Crystal, Symmetry, Theory, Bulk modulus [GPa]
Cu2SnSeTe2, Cmc21, SevenNet-0 (machine-learned potential), 44
AuPbBi, F-43m, MACE-MPA-0 (machine-learned potential), 51
Ba2SrS3, P-3m1, PET-OMAD-S (machine-learned potential), 47
NaAcPb2S4, Cccm, PET-OMat-S+D3(BJ) (machine-learned potential), 54